DFT results

formula  case  theory  remark  result
coincidence interface of Ru(0001) with Si-terminated 3C-SiC(111)  4:3 surface unit cells, twist angle 30°, in-plane strain in SiC of 1.4% and 1.4%  RPBE  not checked against measurements; an idealized interface  energy per unit area to cleave the Ru just behind its interfacial layer 4.51 J m-2
gaseous TaCl2(OH)  name: dichloro(hydroxo)tantalum  B2GP-PLYP-D3(BJ)//ωB97X-D3(BJ)  not checked against measurements  anion VDE 1.42 eV